DFT results

* monoanion [Sn(C2H3O2)(OH)4(H2O)]⁻ in water solution, octahedral, singlet, ligand bound by 1 carboxyl O; ligand, in any protonation state: acetate: B3LYP-D4/C-PCM with 12 explicit outer waters mean bond length from Sn to the ligand's carboxyl O 2.155 Å, mean bond length from Sn to hydroxide 2.053 Å, mean bond length from Sn to water 2.224 Å, number of hydrogen bonds donated to the outer waters 5, number of hydrogen bonds accepted from the outer waters 8